{"compound": "MgO", "system": "Vac_Mg-F_O associate, charge +2, spin 3/2, about C2v symmetry, nucleus: O with 6 Mg at 2.08 to 2.14 Å, 5.12 Å from the atom with the most spin, mean of 2 alike", "method": "r²SCAN on HSE06 geometries", "remark": "HSE06, which gave the structure, may spread the hole too far", "¹⁷O quadrupole coupling constant [MHz]": -0.76, "∫(ρ↑ − ρ↓) dV over the atom's Voronoi cell [electrons]": 0.039}
{"compound": "hexagonal La2O3", "space_group": "P-3m1", "system": "Ge on La's site next to N on O's site, charge +3, spin 1/2, on the O site with 4 La at a mean 2.39 Å, about C1 symmetry, nucleus: O with 1 N at 1.35 Å and 5 La at 2.76 to 3.17 Å, 1.35 Å from the atom with the most spin", "method": "r²SCAN on HSE06 geometries", "¹⁷O quadrupole coupling constant [MHz]": -11.2, "∫(ρ↑ − ρ↓) dV over the atom's Voronoi cell [electrons]": 0.291}
{"compound": "HfZrO4", "space_group": "Pc", "system": "Ti_Hf-Al_Hf associate, polar orthorhombic phase, Hf and Zr in alternate (001) planes, charge -2, spin 1/2, about C1 symmetry, nucleus: O with 2 Zr at 2.09 to 2.22 Å, 1 Al at 2.10 Å and 1 Ti at 2.12 Å, 2.12 Å from the atom with the most spin", "method": "hybrid DFT (HSE06)", "remark": "the sign means little, as η is near 1", "¹⁷O quadrupole coupling constant [MHz]": 0.79, "EFG asymmetry parameter η": 0.99}
{"compound": "α-Al2O3", "space_group": "R-3c", "system": "Zr_Al-C_Al associate, charge -1, spin 1/2, about C1 symmetry, nucleus: O with 1 C at 1.28 Å and 3 Al at 1.90 to 2.23 Å, 1.28 Å from the atom with the most spin", "method": "PBEsol on HSE06 geometries", "remark": "this charge is never the stable one; the sign means little, as η is near 1", "¹⁷O quadrupole coupling constant [MHz]": -3.77}
{"compound": "anatase TiO2", "space_group": "I41/amd", "system": "Co on Ti's site, charge -1, spin 2, about Cs symmetry, nucleus: O with 1 Co at 1.88 Å and 2 Ti at 1.92 to 1.97 Å, 1.88 Å from the atom with the most spin", "method": "r²SCAN on HSE06 geometries", "¹⁷O quadrupole coupling constant [MHz]": -2.15, "∫(ρ↑ − ρ↓) dV over the atom's Voronoi cell [electrons]": 0.196}
{"compound": "ZrSiO4", "space_group": "I41/amd", "system": "H_i-La_Zr associate, charge +2, spin 1, about C1 symmetry, nucleus: O with 1 Si at 1.60 Å, 1 Zr at 2.17 Å and 1 La at 2.41 Å, 2.33 Å from the atom with the most spin", "method": "r²SCAN on HSE06 geometries", "remark": "the defect's images may have set the spin's place", "¹⁷O quadrupole coupling constant [MHz]": 4.20, "∫(ρ↑ − ρ↓) dV over the atom's Voronoi cell [electrons]": 0.184}
{"compound": "monoclinic ZrO2", "space_group": "P21/c", "system": "Se_O, charge +1, spin 1/2, on the O site with 3 Zr at a mean 2.09 Å, about C1 symmetry, nucleus: O with 3 Zr at 2.06 to 2.27 Å, 2.42 Å from the atom with the most spin", "method": "r²SCAN on HSE06 geometries", "remark": "this charge is never the stable one", "¹⁷O quadrupole coupling constant [MHz]": -2.19, "∫(ρ↑ − ρ↓) dV over the atom's Voronoi cell [electrons]": 0.219}
{"compound": "rutile GeO2", "system": "Ir_Ge, charge 0, spin 1/2, about D2h symmetry, nucleus: O with 3 Ge at 1.86 to 1.92 Å, 3.47 Å from the atom with the most spin, mean of 4 alike", "method": "r²SCAN on HSE06 geometries", "¹⁷O quadrupole coupling constant [MHz]": 7.80, "∫(ρ↑ − ρ↓) dV over the atom's Voronoi cell [electrons]": 0.001}